crystal, case, theory, remark, Bader charge of K (at rest) [e], Bader volume of K (at rest) [Å³], magnetic moment of K (at rest) [μB], distance from K to its nearest atom (at rest) [Å]
an extra K atom in amorphous Ta50N32O18, "relaxed from the largest voids, mean over sites", r²SCAN, a learned potential made the glass, 0.79, 15.9, 0, 2.49